DFT results

## Sr₂₇Se₂₀S₆ [Immm, #71]
r2SCANh results
remark: the crystal is unstable
decomposition energy for Se(s) loss: 4.80 eV per Se atom